According to DFT-PBEsol, Cu6RuPdN2 (P4/mmm) has a N(E) within ~0.2 eV of E_F of 0.504 states/eV per atom, a spin polarisation of the electronic states near the Fermi level of -64.34 % and a maximum site-projected spin moment of 1.309 μB.

According to WC, InLiSe (P4/mmm) (remark: doubtful) has a N(E) within ~0.2 eV of E_F of 0.358 states/eV per atom and an avg. Fermi velocity v_F of 6.890 10⁵ m/s.

According to PBE+D3, Sn2PbSi (Pmm2) (+2.25% uniaxial strain along [010], other dimensions held) has a N(E) within ~0.2 eV of E_F of 0.103 states/eV per atom.

According to DFT-PBEsol, CoPtSi2 (Pmc21) has a N(E) within ~0.2 eV of E_F of 0.226 states/eV per atom.

According to AM05, TaCoTi (P3m1) has a N(E) within ~0.2 eV of E_F of 1.515 states/eV per atom, an avg. Fermi velocity v_F of 1.905 10⁵ m/s, a spin polarisation of the electronic states near the Fermi level of 13.08 % and a maximum site-projected spin moment of 0.443 μB.

According to DFT-PBE, Mn2NiZnAl4 (Pmmm) (-3% biaxial strain in the (001) plane) has a N(E) within ~0.2 eV of E_F of 0.410 states/eV per atom, a spin polarisation of the electronic states near the Fermi level of 1.64 %, a maximum site-projected spin moment of 2.428 μB, a strain energy per atom of 8.893 meV/atom and a ⟨σ_∥⟩ (tension positive) of -3.586 GPa.

At the DFT-PBEsol level, In2Ga2P3Bi (Cm) (remark: doubtful) shows a N(E) within ~0.2 eV of E_F of 0.081 states/eV per atom.

According to DFT-PBEsol, TaNiGeSi (Pm) has a N(E) within ~0.2 eV of E_F of 0.422 states/eV per atom.

According to DFT-PBE, ordered Ba0.5Sr0.5Si2 (P2/m) has a N(E) within ~0.2 eV of E_F of 0.270 states/eV per atom.

According to DFT-PBE, ordered Hf0.5Zr0.5 (R-3m) (at 3 GPa) has a N(E) within ~0.2 eV of E_F of 1.474 states/eV per atom, an avg. Fermi velocity v_F of 4.634 10⁵ m/s and a ΔH relative to P-6m2 of 58.56 meV/atom.

According to DFT-r2SCAN, KCaWNbO6 (F-43m) has a N(E) within ~0.2 eV of E_F of 0.234 states/eV per atom.

At the DFT-PBEsol level, Fe (Fm-3m) (remark: doubtful) shows a N(E) within ~0.2 eV of E_F of 1.627 states/eV per atom, an avg. Fermi velocity v_F of 3.748 10⁵ m/s, a modulus of rigidity (Hill average) of 191.4 GPa, a Young's modulus E in the Hill approximation of 478.5 GPa, a C11 of 472.1 GPa and a C12 of 242.8 GPa. Measurements on Fe (bcc, Im-3m) find a shear modulus of 81.6 GPa and a Young's modulus of 200 GPa (298 K).

According to LDA+SOC, Ti3NbSi4 (Pmmm) has a N(E) within ~0.2 eV of E_F of 0.615 states/eV per atom.

At the DFT (LDA) level, WNi (P4/mmm) (+1.6% biaxial strain in the (001) plane, other dimensions held) shows a N(E) within ~0.2 eV of E_F of 0.866 states/eV per atom, an avg. Fermi velocity v_F of 4.250 10⁵ m/s, a strain energy per atom of 15.24 meV/atom and a ⟨σ_∥⟩ (tension positive) of 11.71 GPa.

According to DFT (LDA), CuSnO2 (P4mm) (+1.5% biaxial strain in the (001) plane) (remark: doubtful) has a N(E) within ~0.2 eV of E_F of 0.426 states/eV per atom and an avg. Fermi velocity v_F of 3.441 10⁵ m/s.

According to DFT (LDA), MoSi3C4 (P3m1) has a N(E) within ~0.2 eV of E_F of 0.173 states/eV per atom.